Simulation summary

At the PBEsol level, In4Sr3 [#71] (remark: doubtful: it relaxed to a cell whose proportions differ from the given one's by over 8%) shows a DOS near EF (about ±0.2 eV) of 0.480 states/eV per atom, a Voigt–Reuss–Hill shear modulus of 20.77 GPa, a VRH Young's modulus of 50.95 GPa, a ν_VRH of 0.227, a polycrystalline longitudinal sound velocity of 3.287 km/s and a transverse wave speed cT in a polycrystalline solid of 1.954 km/s.

According to PET-OMat-S (machine-learned potential), HfN4Ru3 [#221] has a bulk modulus K of 280 GPa.

At the r2SCAN+D3(BJ)-ATM level, K6OTe2 [#225] shows a ΔEf of -1.2 eV/atom.

According to HSE06, hexagonal diamond Si has a theoretical band gap of 1.0 eV. In the lab, it shows an optical gap of 1.2 eV (4H, single crystal).

At the PBEsol level, PdScSn [#216] shows a cell volume per atom of 21 Å^3/atom.

At the r2SCAN level, IrLa2Mg4Pd [#38] shows a ΔEf of -0.5 eV/atom.

According to HSE12, AlIr2SiSr2 [#99] (-1.5% isotropic strain within the (001) plane) has a DOS near EF (about ±0.2 eV) of 0.487 states/eV per atom.

At the r2SCANh level, rock-salt BrNa [#225] (+3.38% shear, axes [110] and [001]) shows a theoretical Eg (direct) of 5.608 eV, an E(ε) − E(0) of 1.017 meV atom⁻¹ and a σ_shear of 0.341 GPa. When unstrained BrNa (rock-salt, Fm-3m) is measured, the band gap is 7.5 eV (approximate).